DFT results

a single Au adatom on Si(100)-(2×1), with one H on each dimer atom
functional: rev-vdW-DF2
remark: the same calculation in r2SCAN+rVV10 missed its lab check on barriers; it has partly or wholly broken a bond of the surface
hopping diffusion barrier in the second easiest direction: 1.133 eV